DFT results

Within RPBE//r²SCAN+rVV10, the removal of one surface atom as GeH(g) on 3.3 H atoms nm⁻² on initially bare Si0.5Ge0.5(100) with p(2×2) buckled dimers (surface area of 1.23 nm² per cell) (remark: not checked against measurements; an upper bound; one random arrangement of the alloy) is found to have a removal energy (at the easiest site found, with any ligands taken from the surface) of 4.84 eV.

Within r²SCAN ΔSCF on r²SCAN+rVV10 geometries, a C atom (bonded to H and 2 C, and to 2 Mo of the surface; one of 2 alike) of intact adsorbed (benzene)(1,3-cyclohexadiene)ruthenium on bare Mo(110) (coverage 0.89 per nm²) (remark: its lab check passed, but had no case like this; partly dissociated, with a bond stretched by over 18%) is found to have a core-level C 1s binding energy (from the Fermi level, calibrated to one measured line) of 284.32 eV.

Within HSE06, an O vacancy in amorphous In-Ga-Sn-Zn oxide (In:Ga:Sn:Zn = 2:1:1:2) (E_F at the CBM, referenced to ½O2) (remark: a learned potential made the glass; not checked against measurements) is found to have a standard deviation over sites of the formation energy (charge +2) of 0.73 eV.

V_In near the Al2O3/In-terminated InP(001) interface (distance into InP from interface 1 of 6.5 Å, interface 1 being the upper (001) face of InP with cation termination, against Al2O3, neighbours 4 P) was studied in TASK (remark: one site in one model; the defect moves or rebonds away from this site; not converged with the cell's size; the same calculation in HSE06 missed its lab check), where its transition level above valence band of InP (+1/-3) equals 0.98 eV.